We ran r2SCAN+rVV10 on the reaction Hf(NMe2)4 → C8H23HfN4* + H* (by C-H scission; Hf(NMe2)4 = tetrakis(dimethylamido)hafnium) at a full inhibitor layer of ethanethiol (bound by EtSH → C2H5S* + ½ H2; 6.3 per nm²) on pristine Ru(0001) (supercell area of 1.57 nm²) and found that its reacting C-H distance at the transition state is 1.75 Å, its reacting H-Ru distance at the transition state is 1.84 Å and its reacting C-Ru distance at the transition state is 3.56 Å.